Computed values

Formula & System & Theory & Remark & ¹¹⁵In NQCC (C_Q) [MHz] \\
\hline
amorphous InGaZnO4 & In atom (bonded to 5 O and 1 H; to 6 O without the defect; 1.91 Å from the defect) at an O vacancy holding one H (charge -1; as H on metal; the missing O was bonded to 1 In, 1 Ga and 1 Zn; nearest metals Zn at 2.0 Å, In at 2.1 Å, Ga at 2.2 Å, Ga at 2.6 Å and Ga at 2.9 Å) & HSE06 on r2SCAN geometries & such values missed their lab check, which had only other elements; a learned potential made the glass; it may ionize in a larger cell; metals trap two of the electrons, and in HSE06 such forms are almost never as stable as charge +1 & 283 \\